Calculated properties

With r2SCAN, we obtain for Co2MnIn [Fm-3m] an energy of the cheapest swap of two unlike atoms of 0.57 eV. With r2SCAN+rVV10, we obtain for UAuSb2 [P4/nmm] a density of 11.62 g/cm³, an energy above competing phases of -12 meV/atom, a cohesive energy of 4.33 eV/atom and a states at Fermi level of 0.35 per eV per atom.